Formula; Space group; Method; Remark; Result
SbTeO; I4/mmm, tetragonal; SevenNet-0 (machine-learned potential); doubtful: it relaxed to a cell whose proportions differ from the given one's by over 8%; lowest optical phonon at the zone centre (negative if imaginary) -79.37 cm⁻¹
Al₅GaSn; P4/mmm, tetragonal; HSE06; -; bulk modulus 66 GPa